Compound; Space group; Case; Functional; Remark; Defect formation enthalpy ΔHf [eV]
Si; R-3m; neutral Cu interstitial, under -2% of biaxial strain in the (111) plane, 32-atom cell, from the pure elements; PW91; doubtful: it includes the strain energy of another functional's geometry; 1.7
FeSb3; #204; neutral vacant Sb site (Vac_Sb), 32-atom cell, Fe-rich; PET-OMat-S (machine-learned potential); -; 2.1
ZrVP; Pnma; neutral V vacancy, 24-atom cell, from the pure elements; PET-MAD-S 1.6 (machine-learned potential); -; 2.0
TiK2F6; #147; neutral vacant K site (Vac_K), 27-atom cell, from the pure elements; SevenNet-l3i5 (machine-learned potential); -; 5.4
GeSi2; P-3m1; neutral Ge vacancy, under -1.2% of biaxial strain in the (0001) plane ({111} on the underlying cubic axes), 54-atom cell, Ge-rich; PET-OMAD-S (machine-learned potential); -; 1.9
MgCaGe2Si2; #160; neutral C interstitial defect (C_i), 24-atom cell, from the pure elements; GGA-PBEsol; -; 1.9
TiZr2HfO8; #82; neutral vacant O site (Vac_O) (3-fold site), 24-atom cell, from the pure elements; r²SCAN; -; 6.3
LiSb; #123; neutral H interstitial defect (H_i), 32-atom cell, Li-rich; PET-OMat-S (machine-learned potential); -; 0.7
ScGe2SbTe5; #156; neutral vacant Ge site (Vac_Ge) (site 2 of 2), 36-atom cell, from the pure elements; r²SCAN; doubtful: it includes the strain energy of another functional's geometry; 0.3
ZnMgSiO4; #74; neutral vacant Zn site (Vac_Zn), 28-atom cell, from the pure elements; MACE-MPA-0 (machine-learned potential); -; 4.2
WC-type NbN; P-6m2; neutral N vacancy, 36-atom cell, Nb-rich; GGA-PBE; -; 1.9
rock salt HfN; #225; neutral native N interstitial (N_i), 32-atom cell, Hf-rich; GGA-PBEsol; doubtful; 6.7